DFT results

Within DFT-LDA, SnHgS2 [P3m1] is found to have a harmonic mean of the directional hole effective masses of 0.661 m_e.